First-principles data

| Compound | Space group | Functional | Remark | Result |
|---|---|---|---|---|
| rhombohedral Ti3WC4 | #166 | r²SCAN | - | single-crystal elastic constant C11 586 GPa; single-crystal elastic constant C12 138 GPa; single-crystal elastic constant C13 158 GPa; single-crystal elastic constant C33 553 GPa; single-crystal elastic constant C44 220 GPa; single-crystal elastic constant C14 -19.4 GPa |
| Zn3InAlSe6 | R3 | r²SCAN+rVV10 | - | single-crystal elastic constant C15 -0.1 GPa |
| Sc2RuIn | P4/mmm | r²SCAN | - | single-crystal elastic constant C11 205 GPa; single-crystal elastic constant C12 52.1 GPa; single-crystal elastic constant C13 78.3 GPa; single-crystal elastic constant C33 110 GPa; single-crystal elastic constant C44 68.4 GPa; single-crystal elastic constant C66 56.4 GPa |
| filled skutterudite SrPt4Ge12 | - | r²SCAN | - | single-crystal elastic constant C11 159 GPa; single-crystal elastic constant C12 87.2 GPa; single-crystal elastic constant C44 8.5 GPa |
| rhombohedral Nb2Cr3Si | #166 | r²SCAN | - | single-crystal elastic constant C11 398 GPa; single-crystal elastic constant C12 172 GPa; single-crystal elastic constant C13 142 GPa; single-crystal elastic constant C33 437 GPa; single-crystal elastic constant C44 123 GPa; single-crystal elastic constant C14 6.6 GPa |
| rhombohedral Ba3Au2 | #167 | r²SCAN | - | single-crystal elastic constant C11 30.1 GPa; single-crystal elastic constant C12 14.2 GPa; single-crystal elastic constant C13 17.0 GPa; single-crystal elastic constant C33 33.4 GPa; single-crystal elastic constant C44 10.9 GPa; single-crystal elastic constant C14 -1.4 GPa |
| monoclinic C8H4MnO4 | #13 | r²SCAN+rVV10 | - | single-crystal elastic constant C11 53.9 GPa; single-crystal elastic constant C12 12.3 GPa; single-crystal elastic constant C13 28.7 GPa; single-crystal elastic constant C22 26.3 GPa; single-crystal elastic constant C23 9.1 GPa; single-crystal elastic constant C33 50.0 GPa |
| triclinic Sm2Co(SO4)2(TeO3)2 | #2 | r²SCAN+U | - | single-crystal elastic constant C11 100 GPa; single-crystal elastic constant C12 27.1 GPa; single-crystal elastic constant C13 41.0 GPa; single-crystal elastic constant C22 100 GPa; single-crystal elastic constant C23 37.2 GPa; single-crystal elastic constant C33 76.9 GPa |
| tetragonal Y4ZrZn5 | #123 | r²SCAN | - | single-crystal elastic constant C11 104 GPa; single-crystal elastic constant C12 53.3 GPa; single-crystal elastic constant C13 56.8 GPa; single-crystal elastic constant C33 107 GPa; single-crystal elastic constant C44 53.2 GPa; single-crystal elastic constant C66 53.8 GPa |
| BaMnSe3 | P63/mmc | r²SCAN+rVV10 | elastically unstable | single-crystal elastic constant C11 78.7 GPa; single-crystal elastic constant C12 31.0 GPa; single-crystal elastic constant C13 24.8 GPa; single-crystal elastic constant C33 82.5 GPa; single-crystal elastic constant C44 -5.3 GPa |
| rhombohedral Al2O3 | #148 | r²SCAN | - | single-crystal elastic constant C15 7.6 GPa |
| 4Hb-TaS2 | - | r²SCAN+rVV10 | - | single-crystal elastic constant C11 200 GPa; single-crystal elastic constant C12 54.4 GPa; single-crystal elastic constant C13 11.0 GPa; single-crystal elastic constant C33 46.1 GPa; single-crystal elastic constant C44 14.8 GPa |
| Zr3AuIn2 | P4/mmm | r²SCAN | - | single-crystal elastic constant C11 159 GPa; single-crystal elastic constant C12 79.9 GPa; single-crystal elastic constant C13 90.9 GPa; single-crystal elastic constant C33 159 GPa; single-crystal elastic constant C44 81.8 GPa; single-crystal elastic constant C66 40.2 GPa |
| trigonal Ta6CN2 | #162 | r²SCAN | - | single-crystal elastic constant C11 468 GPa; single-crystal elastic constant C12 205 GPa; single-crystal elastic constant C13 206 GPa; single-crystal elastic constant C33 492 GPa; single-crystal elastic constant C44 163 GPa; single-crystal elastic constant C15 -44.0 GPa |
| tetragonal Ca2Ni3IrGe4 | #115 | r²SCAN | - | single-crystal elastic constant C11 185 GPa; single-crystal elastic constant C12 64.3 GPa; single-crystal elastic constant C13 93.5 GPa; single-crystal elastic constant C33 188 GPa; single-crystal elastic constant C44 66.4 GPa; single-crystal elastic constant C66 57.2 GPa |
| monoclinic Ba3Sr2Pd2 | #12 | r²SCAN | - | single-crystal elastic constant C46 -1.8 GPa |
| monoclinic Pt2O2F3 | #15 | r²SCAN | - | single-crystal elastic constant C44 79.4 GPa; single-crystal elastic constant C55 24.1 GPa; single-crystal elastic constant C66 39.3 GPa; single-crystal elastic constant C15 12.9 GPa; single-crystal elastic constant C25 2.6 GPa; single-crystal elastic constant C35 -2.5 GPa |
| AgBi3O2(PO4)2 | P1 | r²SCAN | - | single-crystal elastic constant C11 92.8 GPa; single-crystal elastic constant C12 36.9 GPa; single-crystal elastic constant C13 44.1 GPa; single-crystal elastic constant C22 132 GPa; single-crystal elastic constant C23 31.1 GPa; single-crystal elastic constant C33 122 GPa |
| MnCo2Sn3 | Cmmm | r²SCAN | - | single-crystal elastic constant C11 184 GPa; single-crystal elastic constant C12 68.7 GPa; single-crystal elastic constant C13 46.6 GPa; single-crystal elastic constant C22 192 GPa; single-crystal elastic constant C23 43.4 GPa; single-crystal elastic constant C33 195 GPa |
| orthorhombic Nb13In3 | #38 | r²SCAN | - | single-crystal elastic constant C11 222 GPa; single-crystal elastic constant C12 131 GPa; single-crystal elastic constant C13 128 GPa; single-crystal elastic constant C22 203 GPa; single-crystal elastic constant C23 133 GPa; single-crystal elastic constant C33 202 GPa |
| NiIr3B3 | R-3 | r²SCAN | - | single-crystal elastic constant C15 39.2 GPa |
| Nd3B2N4 | Immm | r²SCAN | - | single-crystal elastic constant C11 256 GPa; single-crystal elastic constant C12 67.5 GPa; single-crystal elastic constant C13 85.5 GPa; single-crystal elastic constant C22 359 GPa; single-crystal elastic constant C23 84.9 GPa; single-crystal elastic constant C33 344 GPa |
| IrSbS | P21/c | r²SCAN | - | single-crystal elastic constant C46 -21.0 GPa |
| tetragonal Ti3Pd4As4 | #121 | r²SCAN | - | single-crystal elastic constant C11 149 GPa; single-crystal elastic constant C12 119 GPa; single-crystal elastic constant C13 115 GPa; single-crystal elastic constant C33 152 GPa; single-crystal elastic constant C44 48.5 GPa; single-crystal elastic constant C66 55.9 GPa |
| orthorhombic MnCu4Ga | #65 | r²SCAN | - | single-crystal elastic constant C44 96.3 GPa; single-crystal elastic constant C55 -0.5 GPa; single-crystal elastic constant C66 97.4 GPa |
| monoclinic Hf2TiNi3PdAs4 | #6 | r²SCAN | - | single-crystal elastic constant C44 75.5 GPa; single-crystal elastic constant C55 55.6 GPa; single-crystal elastic constant C66 72.1 GPa; single-crystal elastic constant C15 4.1 GPa; single-crystal elastic constant C25 2.0 GPa; single-crystal elastic constant C35 6.2 GPa |
| monoclinic Hf2Ti3C4 | #12 | r²SCAN | - | single-crystal elastic constant C46 6.0 GPa |
| orthorhombic Mn11Ge8 | #62 | r²SCAN | - | single-crystal elastic constant C44 49.7 GPa; single-crystal elastic constant C55 61.2 GPa; single-crystal elastic constant C66 51.0 GPa |
| orthorhombic Tl2MnAs2S5 | #64 | r²SCAN | - | single-crystal elastic constant C11 37.0 GPa; single-crystal elastic constant C12 10.8 GPa; single-crystal elastic constant C13 14.4 GPa; single-crystal elastic constant C22 35.4 GPa; single-crystal elastic constant C23 13.1 GPa; single-crystal elastic constant C33 29.3 GPa |
| monoclinic VF4 | #14 | r²SCAN+U+rVV10 | - | single-crystal elastic constant C44 66.9 GPa; single-crystal elastic constant C55 24.2 GPa; single-crystal elastic constant C66 25.5 GPa; single-crystal elastic constant C15 -6.9 GPa; single-crystal elastic constant C25 -5.3 GPa; single-crystal elastic constant C35 -16.5 GPa |
| monoclinic Mg3FeAl8Si10O36 | #5 | r²SCAN+U | - | single-crystal elastic constant C46 2.3 GPa |
| NiPt3Cu4 | Immm | r²SCAN | - | single-crystal elastic constant C11 237 GPa; single-crystal elastic constant C12 171 GPa; single-crystal elastic constant C13 175 GPa; single-crystal elastic constant C22 262 GPa; single-crystal elastic constant C23 172 GPa; single-crystal elastic constant C33 265 GPa |